triclinic Ba6 O2 Rh1 (#2) | r²SCAN+rVV10 | total magnetic moment per atom: 0.00 μB/atom
tetragonal Bi1 Ca5 Si2 (#140) | r2SCAN meta-GGA | total magnetic moment per atom: 0.00 μB/atom
tetragonal Ba1 H1 Na1 (#129) | r²SCAN+rVV10 | total magnetic moment per atom: 0.00 μB/atom
K3NaF6 (C2/c) | r2SCAN meta-GGA | total magnetic moment per atom: 0.00 μB/atom
orthorhombic Fe1 Mn2 Sn3 (#65) | r2SCAN meta-GGA | total magnetic moment per atom: 0.00 μB/atom
PaSe4Br6 (P-1) | r²SCAN+rVV10 | total magnetic moment per atom: 0.00 μB/atom
monoclinic Ca2 Cu1 (#12) | r2SCAN meta-GGA | total magnetic moment per atom: 0.00 μB/atom
triclinic Br8 Ca1 Fe2 Tl1 (#1) | r²SCAN+U+rVV10 | total magnetic moment per atom: 0.00 μB/atom
monoclinic Ba8 Pd1 Rh2 (#12) | r2SCAN meta-GGA | total magnetic moment per atom: 0.00 μB/atom
orthorhombic Ba5 F2 N4 Nb1 (#38) | r2SCAN meta-GGA | total magnetic moment per atom: 0.00 μB/atom
orthorhombic BaF (barium monofluoride) (#70) | r2SCAN meta-GGA | total magnetic moment per atom: 0.00 μB/atom
rhombohedral Ba2 Li1 Pt1 (#160) | r²SCAN+rVV10 | total magnetic moment per atom: 0.00 μB/atom
tetragonal Al1 Sr3 (#123) | r2SCAN meta-GGA | total magnetic moment per atom: 0.00 μB/atom
tetragonal Ag1 Ba5 In2 (#140) | r2SCAN meta-GGA | total magnetic moment per atom: 0.00 μB/atom
La2Zn2I (R-3m) | r²SCAN+rVV10 | total magnetic moment per atom: 0.00 μB/atom
rhombohedral O12 P3 Te2 (#148) | r2SCAN meta-GGA | total magnetic moment per atom: 0.00 μB/atom
triclinic Cl8 H2 Mn1 Rb1 (#2) | r²SCAN+U+rVV10 | total magnetic moment per atom: 0.00 μB/atom
monoclinic Ba2 In1 Ni2 (#12) | r²SCAN+rVV10 | total magnetic moment per atom: 0.00 μB/atom
PbO-type iron monoselenide | HSE06+D3 (remark: D3 may have made this false; it relaxed far from the starting structure; in its own antiferromagnetic order) | total magnetic moment per atom: 0.00 μB/atom
tenorite (copper monoxide) | HSE06 hybrid DFT (remark: in its own antiferromagnetic order) | total magnetic moment per atom: 0.00 μB/atom
EuCoF6 (P-1) | r²SCAN+U | total magnetic moment per atom: 0.00 μB/atom
monoclinic As1 C1 Y4 (#15) | r²SCAN+rVV10 | total magnetic moment per atom: 0.00 μB/atom
rhombohedral Ca3 Co1 Fe1 O6 (#167) | r²SCAN+U | total magnetic moment per atom: 0.00 μB/atom
tetragonal P2 Sb1 Sr5 (#140) | r²SCAN+rVV10 | total magnetic moment per atom: 0.00 μB/atom